First-principles data

formula  system  theory  remark  result
reaction Ru(hfac)2(CO)2* + O* → Ru(hfac)(CO)2* + CF3C(O)2CHC(CF3)O* on Ru(0001)  hfac: hexafluoroacetylacetonate  harmonic transition-state theory on RPBE//rev-vdW-DF2  only an estimate, as no saddle converged  log10 of the forward rate constant in s⁻¹ (200 °C, per site at unit coverages) 5.7; log10 of the forward rate constant in s⁻¹ (300 °C, per site at unit coverages) 7.5; log10 of the forward rate constant in s⁻¹ (400 °C, per site at unit coverages) 8.8; log10 of the backward rate constant in s⁻¹ (300 °C, per site at unit coverages) 2.5
*PF2O → *PFO + *F over Mo(110)  -  harmonic transition-state theory on rev-vdW-DF2  this method missed its lab check on barriers  log10 of the forward rate constant in s⁻¹ (200 °C) 8.6; log10 of the forward rate constant in s⁻¹ (300 °C) 9.4; log10 of the forward rate constant in s⁻¹ (400 °C) 10.0; log10 of the backward rate constant in s⁻¹ (300 °C, per site at unit coverages) 3.3